Computed values

With B2GP-PLYP-D3(BJ)//ωB97X-D3(BJ), we obtain for gaseous SiMe3(NC4H8) (name: trimethyl(pyrrolidino)silane) (remark: not checked against measurements) a vertical ionization energy of 7.97 eV and an adiabatic ionization energy of 7.26 eV.